Calculated properties

Within r²SCAN+rVV10, an otherwise bare AlN(10-10) slab with adsorbed InMe3 (coverage 1.08 × 10¹⁴ cm⁻², molecular state) (remark: partly dissociated, with a bond stretched by over 18%; at best metastable, as a reacted form is lower in r2SCAN+rVV10) is found to have a shortest In(adsorbate)-Al(surface) bond length of 2.65 Å, a shortest In(adsorbate)-N(surface) bond length of 2.33 Å, a shortest C(adsorbate)-Al(surface) bond length of 2.07 Å, a largest change in d(In–C) from the free to the adsorbed molecule of 0.393 Å and a largest change in d(C–H) from the free to the adsorbed molecule of 0.014 Å.